DFT results

According to DFT-HSE06, monoclinic GeLi4N4Th (P21/m) has a calculated direct band gap of 2.83 eV.